DFT results

Calculations on Nb2Te [P4/nmm] with r2SCAN+D3(BJ)-ATM yield a volume of 22 Å³ per atom.